Simulation summary

r²SCAN run on NpF4 (C2) finished: volume = 16 Å³ per atom